r2SCAN meta-GGA run on YIr2Ge2 (space group P4/nmm, tetragonal) finished: Drude plasma frequency = 3.95 eV, rms Fermi velocity ⟨v_F²⟩^(1/2) = 4.88 ×10⁵ m/s, ρ_0λ product = 16.5 ×10⁻¹⁶ Ω m², ħω_p,min = 2.16 eV, max. plasma freq. = 4.58 eV, ρ_0λ along the best axis = 12.5 ×10⁻¹⁶ Ω m²
r2SCAN+rVV10 run on Cs2KAs (space group P63/mmc, hexagonal) finished: m* of holes parallel to the (001) plane = 2.2 m_e, c-axis hole mass m_h,c = 1.8 m_e
r2SCAN meta-GGA run on TiV2Ga (space group Ama2, orthorhombic) finished: average atomic basin volume of titanium from Bader analysis = 11.7 Å^3, average atomic basin volume of vanadium from Bader analysis = 13.9 Å^3, average atomic basin volume of gallium from Bader analysis = 19.6 Å^3
r2SCAN+U+rVV10 run on Sr3Pb3Cu3O8Cl (space group Pm) finished: formation energy from the elements = -1.78 eV per atom